Simulation summary

Q: What does HSE06 give for an O vacancy defect next to a F-on-O substitution in hafnium oxide (HfO<sub>2</sub>) (space group Pca2<sub>1</sub>, orthorhombic) (charge 0, spin 1/2, on the O site with 3 Hf at a mean 2.10 Å and the O site with 4 Hf at a mean 2.18 Å, about C1 symmetry, nucleus: Hf with 5 O at 2.05 to 2.33 Å and 1 F at 2.33 Å, with the most spin) (remark: the electron may be partly the host's own)?
A: The net spin on the atom (in its Voronoi cell) is 0.241 electrons, the net s spin on the atom (in its PAW sphere) is 0.001 electrons, the net p spin on the atom (in its PAW sphere) is 0.003 electrons and the net d spin on the atom (in its PAW sphere) is 0.179 electrons.